Simulation summary

Within DFT-PBE, Ga$_5$SbAs$_6$ (Pmm2, orthorhombic) (lattice fixed to that of Ga$_5$AlAs$_6$) is found to have a theoretical band gap of 0.00 eV.
In$_3$GaSe$_4$ (indium gallium selenide) (Cm, monoclinic) was studied in r2SCAN+D3(BJ)-ATM, where its heat of formation equals -0.65 eV atom⁻¹.
cubic boron monoarsenide (F-43m, cubic) was studied in DFT-r2SCAN, where its electron effective mass m* equals 0.29 m_e.
Within DFT-r2SCAN, In$_3$ScN$_4$ (indium scandium nitride) (P3m1, trigonal) (lattice fixed to that of In$_3$AlN$_4$) is found to have an electron effective mass m* of 0.16 m_e.